First-principles data

Formula & Symmetry & Method & Shear modulus [GPa] & Young's modulus [GPa] & Poisson ratio & Density [g/cm³] & Hydrostatic bulk modulus [GPa] & Universal anisotropy index \\
\hline
Sc$_{3}$Pt$_{2}$In$_{3}$ & P-62m & r²SCAN & 46.9 & 122 & 0.30 & 8.92 & 101 & 0.26 \\
Y$_{3}$Ag$_{3}$TiS$_{8}$ & R-3m & r²SCAN & 14.9 & 41.5 & 0.39 & 4.47 & 60.6 & 10 \\